Rh5Gd3B2 (space group P4/mbm) by PBE+U → lattice constant a 9.930 Å, c 3.285 Å
MnNiPI (space group P3m1) by PBE → lattice constant a 3.617 Å, c 6.549 Å, mass per unit volume 6.077 g/cm3, mean NN distance 2.474 Å